At the PBEsol level, a vacancy on the Ti sublattice at the Si-terminated (100) surface of FeB-type TiSi (bulk-truncated surface, most stable termination) (remark: not checked against measurements; its lowest form is Si vacancy plus Ti vacancy plus Si adatom; a lower form of the defect may exist; uses lower magnetic states in which it wasn't relaxed; this ideal face wouldn't be stable in equilibrium) shows an E_f^eff at 300 °C (relative to stoichiometric bulk) of 1.02 eV. According to PBEsol, an adatom of nickel on the (210)-oriented surface of CsCl-type NiAl terminated by aluminum atoms (bulk-truncated surface, most stable termination) (remark: not checked against measurements) has an E_f^eff at 300 °C (relative to stoichiometric bulk) of 0.54 eV. According to PBEsol, the Lu adatom on the Lu-terminated (010) surface of CrB-type LuSi (bulk-truncated surface, most stable termination) (remark: not checked against measurements; uses lower magnetic states in which it wasn't relaxed; this ideal face wouldn't be stable in equilibrium) has an E_f^eff at 300 °C (relative to stoichiometric bulk) of 2.50 eV. At the RPBE level, Alᵢ in orthorhombic Zr-Al compound ZrAl (Cmcm, no. 63) (remark: not checked against measurements) shows an effective defect formation energy in the stoichiometric compound at 300 °C of 2.52 eV. At the PBEsol level, Si surface vacancy on C40 VSi₂(101̄1) (Si-terminated) (as-cleaved surface cell kept, top atoms shifted to the lowest minimum found) (remark: not checked against measurements; uses lower magnetic states in which it wasn't relaxed; this form of the face wouldn't be stable in equilibrium) shows an E_f^eff at 300 °C (relative to stoichiometric bulk) of 0.34 eV. According to r2SCAN, the Al vacancy on Al/Cu-terminated C2/m CuAl(100) (ideal cut, lowest-energy termination, cell with β = 125°) (remark: not checked against measurements; its lowest form is Al vacancy plus Cu vacancy plus Cu adatom; this ideal face wouldn't be stable in equilibrium) has an E_f^eff at 300 °C (relative to stoichiometric bulk) of 0.83 eV. According to RPBE, the Si vacancy on Si-terminated C40 NbSi2(10-10) (top atoms shifted to the lowest form found in the cut's own cell) (remark: not checked against measurements) has an E_f^eff at 300 °C (relative to stoichiometric bulk) of 0.31 eV. At the PBEsol level, the Si adatom on Si-terminated C54 TiSi2(011) (top atoms shifted to the lowest form found in the cut's own cell, with a the shortest axis and c the longest) (remark: not checked against measurements; its lowest form is Si vacancy plus 2 × Si adatom; this form of the face wouldn't be stable in equilibrium) shows an E_f^eff at 300 °C (relative to stoichiometric bulk) of -0.46 eV. According to r2SCAN, Zrᵢ in orthorhombic zirconium monosilicide (ZrSi) (Cmcm, no. 63) (remark: not checked against measurements; its lowest form is Zr on Si's site plus Si interstitial) has an effective defect formation energy in the stoichiometric compound at 300 °C of 8.18 eV and an E_bind (positive means attraction) for Zr on Si's site and Si interstitial of 1.69 eV. At the r2SCAN level, V_Au-V_Al divacancy in cubic gold dialuminide (AuAl₂) (Fm3̄m, no. 225) (remark: this method missed its lab check on diffusion in compounds) shows an effective defect formation energy in the stoichiometric compound at 300 °C of 3.52 eV. According to PBEsol, Siᵢ in orthorhombic hafnium disilicide (HfSi₂) (Cmcm, no. 63) (remark: not checked against measurements) has an effective defect formation energy in the stoichiometric compound at 300 °C of 3.49 eV. According to RPBE, the Rh vacancy on Si-terminated B20 RhSi(111) (bulk-truncated surface, most stable termination) (remark: not checked against measurements; this ideal face wouldn't be stable in equilibrium) has an E_f^eff at 300 °C (relative to stoichiometric bulk) of 1.54 eV.